With harmonic transition-state theory on r2SCAN+rVV10//rev-vdW-DF2, we obtain for CH2CCH(a) → CH2CC(a) + H(a) on the Ir(211) facet (remark: the same calculation in rev-vdW-DF2 missed its lab check on barriers) a log10 of the forward rate constant in s⁻¹ at 200 °C of 9.5, a log10 of the forward rate constant in s⁻¹ at 300 °C of 10.2, a log10 of the forward rate constant in s⁻¹ at 400 °C of 10.7 and a log10 of the reverse rate coefficient in s⁻¹ per surface site at 300 °C, for unit coverages of the reacting species of 4.8.

Calculations on the reaction CH3NC* → CH2NC* + H* on Al/Rh-terminated RhAl(110) with harmonic transition-state theory on rev-vdW-DF2 (remark: this method missed its lab check on barriers; the barrier may be too low, as DFT didn't follow the whole path) yield a log10 of the forward rate constant in s⁻¹ at 200 °C of -1.0, a log10 of the forward rate constant in s⁻¹ at 300 °C of 1.2, a log10 of the forward rate constant in s⁻¹ at 400 °C of 2.8 and a log10 of the reverse rate coefficient in s⁻¹ per surface site at 300 °C, for unit coverages of the reacting species of 7.2.

Calculations on CHCCCH2CHCO(a) → CHCCCH2CHC(a) + O(a) on the Rh(211) facet with harmonic transition-state theory on optB88-vdW//rev-vdW-DF2 (remark: the same calculation in rev-vdW-DF2 missed its lab check on barriers) yield a log10 of the forward rate constant in s⁻¹ at 200 °C of 1.3, a log10 of the forward rate constant in s⁻¹ at 300 °C of 3.1, a log10 of the forward rate constant in s⁻¹ at 400 °C of 4.4 and a log10 of the reverse rate coefficient in s⁻¹ per surface site at 300 °C, for unit coverages of the reacting species of 0.2.

With harmonic transition-state theory on optB88-vdW//rev-vdW-DF2, we obtain for the reaction SiCl2I* → SiClI* + Cl* on Ni/Si-terminated NiSi(111) (remark: the same calculation in rev-vdW-DF2 missed its lab check on barriers) a log10 of the forward rate constant in s⁻¹ at 200 °C of 10.5, a log10 of the forward rate constant in s⁻¹ at 300 °C of 10.9 and a log10 of the forward rate constant in s⁻¹ at 400 °C of 11.1.

With harmonic transition-state theory on rev-vdW-DF2, we obtain for the reaction CH3O* → CH3* + O* on Ru/Si-terminated CsCl-type RuSi(110) (remark: this method missed its lab check on barriers; the program warned about an electronic state) a log10 of the forward rate constant in s⁻¹ at 200 °C of -1.9, a log10 of the forward rate constant in s⁻¹ at 300 °C of 0.8, a log10 of the forward rate constant in s⁻¹ at 400 °C of 2.7 and a log10 of the reverse rate coefficient in s⁻¹ per surface site at 300 °C, for unit coverages of the reacting species of -1.6.

With harmonic transition-state theory on RPBE//rev-vdW-DF2, we obtain for the surface reaction Ti(CH3)Cl3(ads) + SiCl3(ads) → Ti(CH3)Cl2(ads) + SiCl4(ads) on Si-terminated C54 TiSi2(111) (remark: only an estimate, as no saddle converged) a 200 °C forward rate constant per site at unit coverages, log10(k/s⁻¹) of -6.4, a 300 °C forward rate constant per site at unit coverages, log10(k/s⁻¹) of -3.1 and a 400 °C forward rate constant per site at unit coverages, log10(k/s⁻¹) of -0.8.

Calculations on the reaction MoONCl3* → MoOCl3* + N* on Mo/N-terminated β-Mo2N(001) with harmonic transition-state theory on RPBE//rev-vdW-DF2 (remark: the saddle has no imaginary mode on a rigid slab; the program warned about an electronic state) yield a log10 of the forward rate constant in s⁻¹ at 200 °C of -3.1, a log10 of the forward rate constant in s⁻¹ at 300 °C of -0.3, a log10 of the forward rate constant in s⁻¹ at 400 °C of 1.6 and a log10 of the reverse rate coefficient in s⁻¹ per surface site at 300 °C, for unit coverages of the reacting species of -14.1.

Calculations on the reaction Mo((CH3)3CN)2(N(CH3)2)2* → Mo((CH3)3CN)(N(CH3)2)2* + (CH3)3CN* on Si-terminated tetragonal MoSi2(112) with harmonic transition-state theory on r2SCAN+rVV10//rev-vdW-DF2 (remark: the same calculation in rev-vdW-DF2 missed its lab check on barriers; only an estimate, as no saddle converged) yield a log10 of the forward rate constant in s⁻¹ at 200 °C of -7.5, a log10 of the forward rate constant in s⁻¹ at 300 °C of -4.0, a log10 of the forward rate constant in s⁻¹ at 400 °C of -1.6, a log10 of the reverse rate coefficient in s⁻¹ per surface site at 300 °C, for unit coverages of the reacting species of -20.6 and a log10 of the reactive sticking probability at 300 °C of 0.0.

With harmonic transition-state theory on rev-vdW-DF2, we obtain for the CH3NC + O → CH2NC + OH reaction with all species adsorbed on Ni(111) (remark: this method missed its lab check on barriers) a 200 °C forward rate constant per site at unit coverages, log10(k/s⁻¹) of 0.8, a 300 °C forward rate constant per site at unit coverages, log10(k/s⁻¹) of 2.7, a 400 °C forward rate constant per site at unit coverages, log10(k/s⁻¹) of 4.0 and a log10 of the reverse rate coefficient in s⁻¹ per surface site at 300 °C, for unit coverages of the reacting species of 8.3.

Calculations on the reaction Al(CH3)2* → Al(CH3)* + CH3* on Al/Ni-terminated NiAl(110) precovered with 6.4 CH per nm² (0.94 nm² cell) with harmonic transition-state theory on optB88-vdW//rev-vdW-DF2 (remark: the same calculation in rev-vdW-DF2 missed its lab check on clean surfaces' barriers; the layer has a lower arrangement that the search missed) yield a log10 of the forward rate constant in s⁻¹ at 200 °C of 7.2, a log10 of the forward rate constant in s⁻¹ at 300 °C of 8.1 and a log10 of the forward rate constant in s⁻¹ at 400 °C of 8.7.

With harmonic transition-state theory on optB88-vdW//rev-vdW-DF2, we obtain for the reaction RuCl(CO)3* + AlH3Cl* → RuHCl(CO)3* + AlH2Cl* on Ru(0001) (remark: the same calculation in rev-vdW-DF2 missed its lab check on barriers; only an estimate, as no saddle converged) a 200 °C forward rate constant per site at unit coverages, log10(k/s⁻¹) of 1.6, a 300 °C forward rate constant per site at unit coverages, log10(k/s⁻¹) of 3.7 and a 400 °C forward rate constant per site at unit coverages, log10(k/s⁻¹) of 5.2.

With harmonic transition-state theory on rev-vdW-DF2, we obtain for the surface reaction Al(CH3)2(ads) + MoCl5(ads) → Al(CH3)2Cl(ads) + MoCl4(ads) on Mo(111) (remark: this method missed its lab check on barriers; a lower minimum lies just before the saddle; no saddle was found on the path; further bonds break past the saddle) a 200 °C forward rate constant per site at unit coverages, log10(k/s⁻¹) of 13.0, a 300 °C forward rate constant per site at unit coverages, log10(k/s⁻¹) of 13.1 and a 400 °C forward rate constant per site at unit coverages, log10(k/s⁻¹) of 13.1.

With harmonic transition-state theory on r2SCAN+rVV10//rev-vdW-DF2, we obtain for the reaction C2H6* → C2H5* + H* on Al-terminated Al3Ti(110) (remark: the same calculation in rev-vdW-DF2 missed its lab check on barriers) a log10 of the forward rate constant in s⁻¹ at 200 °C of -4.3, a log10 of the forward rate constant in s⁻¹ at 300 °C of -1.6, a log10 of the forward rate constant in s⁻¹ at 400 °C of 0.3, a log10 of the reverse rate coefficient in s⁻¹ per surface site at 300 °C, for unit coverages of the reacting species of 4.0 and a log10 of the reactive sticking probability at 300 °C of -13.8.

Calculations on the Pt(CH3)(CO)* → Pt(CH3)* + CO* reaction on silicon-terminated PtSi(011) (axes b < a < c) with harmonic transition-state theory on RPBE//rev-vdW-DF2 (remark: a pose with a barely broken bond is lower) yield a log10 of the forward rate constant in s⁻¹ at 200 °C of 1.1, a log10 of the forward rate constant in s⁻¹ at 300 °C of 3.1 and a log10 of the forward rate constant in s⁻¹ at 400 °C of 4.5.

With harmonic transition-state theory on rev-vdW-DF2, we obtain for the reaction TaBr5* + Al* → TaBr4* + AlBr* on Al-terminated Al3Ta(110) (remark: this method missed its lab check on barriers; the saddle has no imaginary mode on a rigid slab; a lower path, on which other bonds change too, may exist; further bonds break past the saddle) a 200 °C forward rate constant per site at unit coverages, log10(k/s⁻¹) of 6.2, a 300 °C forward rate constant per site at unit coverages, log10(k/s⁻¹) of 7.3 and a 400 °C forward rate constant per site at unit coverages, log10(k/s⁻¹) of 8.1.

Calculations on the surface step CuCl* + Si* → Cu* + SiCl* on a Cu(111) surface with harmonic transition-state theory on optB88-vdW//rev-vdW-DF2 (remark: the same calculation in rev-vdW-DF2 missed its lab check on barriers; the saddle is only one stage's, and another may be higher; a lower minimum lies just before the saddle; DFT didn't follow the whole path) yield a 200 °C forward rate constant per site at unit coverages, log10(k/s⁻¹) of 13.0, a 300 °C forward rate constant per site at unit coverages, log10(k/s⁻¹) of 13.1 and a 400 °C forward rate constant per site at unit coverages, log10(k/s⁻¹) of 13.1.

With harmonic transition-state theory on r2SCAN+rVV10//rev-vdW-DF2, we obtain for Co(PF2)(a) → Co(a) + PF2(a) on the CoAl(110) surface terminated by both Al and Co (remark: the same calculation in rev-vdW-DF2 missed its lab check on barriers; the energy of spin polarization is rev-vdW-DF2's; may be too high, as its change with spin is borrowed; the slab's lower magnetic state isn't used) a log10 of the forward rate constant in s⁻¹ at 200 °C of 10.0, a log10 of the forward rate constant in s⁻¹ at 300 °C of 10.5 and a log10 of the forward rate constant in s⁻¹ at 400 °C of 10.8.

Calculations on Al(CH3)2F(ads) → Al(CH3)F(ads) + CH3(ads) on γ-TiAl(110) with Al termination with harmonic transition-state theory on rev-vdW-DF2 (remark: this method missed its lab check on barriers) yield a log10 of the forward rate constant in s⁻¹ at 200 °C of 12.0, a log10 of the forward rate constant in s⁻¹ at 300 °C of 12.2, a log10 of the forward rate constant in s⁻¹ at 400 °C of 12.3, a log10 of the reverse rate coefficient in s⁻¹ per surface site at 300 °C, for unit coverages of the reacting species of 10.9 and a log10 of the reactive sticking probability at 300 °C of 0.0.

With harmonic transition-state theory on rev-vdW-DF2, we obtain for the reaction iPr-amd* → CH3CH(CH2)NC(CH3)NCH(CH3)CH3* + H* on Co/Si-terminated CoSi(100) (iPr-amd: N,N'-diisopropylacetamidinate) (remark: this method missed its lab check on barriers) a log10 of the forward rate constant in s⁻¹ at 200 °C of 7.2, a log10 of the forward rate constant in s⁻¹ at 300 °C of 8.0, a log10 of the forward rate constant in s⁻¹ at 400 °C of 8.6 and a log10 of the reverse rate coefficient in s⁻¹ per surface site at 300 °C, for unit coverages of the reacting species of 8.0.

Calculations on Al(N(CH3)2)2F* decomposition to Al(N(CH3)2)F* and N(CH3)2* on the Al-terminated (100) surface of RuAl with harmonic transition-state theory on rev-vdW-DF2 (remark: this method missed its lab check on barriers) yield a log10 of the forward rate constant in s⁻¹ at 200 °C of 0.0, a log10 of the forward rate constant in s⁻¹ at 300 °C of 2.4, a log10 of the forward rate constant in s⁻¹ at 400 °C of 4.1, a log10 of the reverse rate coefficient in s⁻¹ per surface site at 300 °C, for unit coverages of the reacting species of 10.8 and a log10 of the reactive sticking probability at 300 °C of 0.0.

Calculations on SiHCl3(a) → SiCl3(a) + H(a) on the Co(0001) facet with harmonic transition-state theory on r2SCAN+rVV10//rev-vdW-DF2 (remark: the same calculation in rev-vdW-DF2 missed its lab check on barriers; the path may rise further; it probably has a faster way to split; only an estimate, as no saddle converged; further bonds break past the saddle) yield a log10 of the forward rate constant in s⁻¹ at 200 °C of 7.8, a log10 of the forward rate constant in s⁻¹ at 300 °C of 8.4, a log10 of the forward rate constant in s⁻¹ at 400 °C of 8.9, a log10 of the reverse rate coefficient in s⁻¹ per surface site at 300 °C, for unit coverages of the reacting species of -5.5 and a log10 of the reactive sticking probability at 300 °C of -3.2.

Calculations on the reaction Ti(N(CH3)2)2CpN* + H* → Ti(N(CH3)2)CpN* + HN(CH3)2* on N/Ti-terminated TiN(100) with harmonic transition-state theory on optB88-vdW//rev-vdW-DF2 (remark: the same calculation in rev-vdW-DF2 missed its lab check on barriers) yield a 200 °C forward rate constant per site at unit coverages, log10(k/s⁻¹) of 2.2, a 300 °C forward rate constant per site at unit coverages, log10(k/s⁻¹) of 4.1, a 400 °C forward rate constant per site at unit coverages, log10(k/s⁻¹) of 5.5 and a log10 of the reverse rate coefficient in s⁻¹ per surface site at 300 °C, for unit coverages of the reacting species of -4.1.

Calculations on the reaction cyclo[CH2CH2CH2CH2CH]* → cyclo[CH2CH2CH2CHCH]* + H* on Si-terminated ZrSi2(021) (axes c < a < b) with harmonic transition-state theory on RPBE//rev-vdW-DF2 yield a log10 of the forward rate constant in s⁻¹ at 200 °C of -3.2, a log10 of the forward rate constant in s⁻¹ at 300 °C of -0.4, a log10 of the forward rate constant in s⁻¹ at 400 °C of 1.5 and a log10 of the reverse rate coefficient in s⁻¹ per surface site at 300 °C, for unit coverages of the reacting species of 1.8.